- Ge3Pb3C2 (Cm, #8): MS0 density of electronic states g(E) within roughly 0.2 eV on either side of the Fermi level 0.294 states/eV per atom
- Y2Ir2Cu (Immm), -4.5% uniaxial strain along [010], other dimensions held: r2SCAN+SOC density of electronic states g(E) within roughly 0.2 eV on either side of the Fermi level 0.674 states/eV per atom, energy difference ΔE with respect to the unstrained lattice 29.28 meV/atom, longitudinal stress in uniaxial tension (+) or compression (−) -11.32 GPa
- ruthenium diboride (Pmmn, #59), ε_biax = +1% in the (100) plane, all other strains zero: HISS density of electronic states g(E) within roughly 0.2 eV on either side of the Fermi level 0.103 states/eV per atom, energy difference ΔE with respect to the unstrained lattice 4.547 meV/atom, average in-plane normal stress (+ tensile, − compressive) 8.158 GPa
- Ta3NbVN5 (P3m1, #156): DFT (r2SCAN) density of electronic states g(E) within roughly 0.2 eV on either side of the Fermi level 0.050 states/eV per atom
- Hf5In (P4/mmm, #123), using the Nb5In cell parameters: DFT (r2SCAN) density of electronic states g(E) within roughly 0.2 eV on either side of the Fermi level 1.123 states/eV per atom, Drude plasma energy ħω_p averaged over directions 4.483 eV, in-plane Drude plasma frequency 5.245 eV, c-axis Drude plasma frequency 2.296 eV, orientationally averaged ρλ figure of merit 9.109 10⁻¹⁶ Ω m², resistivity–mean free path product in the basal plane 6.886 10⁻¹⁶ Ω m²
- Ca2Zn3La (P4/mmm, #123): r2SCAN+rVV10 density of electronic states g(E) within roughly 0.2 eV on either side of the Fermi level 0.802 states/eV per atom
- B1 hafnium nitride, +2.4% [111] uniaxial strain: LAK density of electronic states g(E) within roughly 0.2 eV on either side of the Fermi level 0.298 states/eV per atom, mean carrier speed at the Fermi energy 10.80 10⁵ m/s
- La2CuSi (Pmm2, #25), using the La2CuAl cell parameters: WC density of electronic states g(E) within roughly 0.2 eV on either side of the Fermi level 0.775 states/eV per atom, mean carrier speed at the Fermi energy 2.357 10⁵ m/s